Computed values

At the transition-state theory on r²SCAN+rVV10 (no better than guessing on published processes) level, the initial uptake of HfI4 with no inhibitor on bare Mo(110) versus amorphous SiO2 with 4.1 OH per nm² (precursor at 10 Pa) (remark: this method missed its lab check on sticking probabilities; first steps on ideal surfaces, not a film's selectivity; one patch of a glass that a learned potential made; the reference surface relaxed to a lower form; the slab has a lower form; this approach missed its lab check on selectivity; uptake on Mo(110) may be too high) shows a log10 of the uptake rate on Mo(110) over that on SiO2 (150 °C) of 0.0, a log10 of the uptake rate on Mo(110) over that on SiO2 (250 °C) of 0.0 and a log10 of the uptake rate on Mo(110) over that on SiO2 (350 °C) of 0.0.